PBEsol predicts that InAl3Sc2N6 in C2/m (remark: doubtful) has an orientationally averaged effective hole mass (harmonic average) of 0.607 m_0.

PBE predicts that MoW2S5Se in Cm has an orientationally averaged effective hole mass (harmonic average) of 0.778 m_0.